Calculated properties

According to r2SCAN+rVV10, Mg3Rb2Te4 (space group Pm, monoclinic) has a computed energy band gap of 2.97 eV.
At the DFT-r2SCAN level, ordered In0.5Al1.5O3 (space group Pna2_1, orthorhombic) shows a formation energy from the elements of -2.90 eV per atom.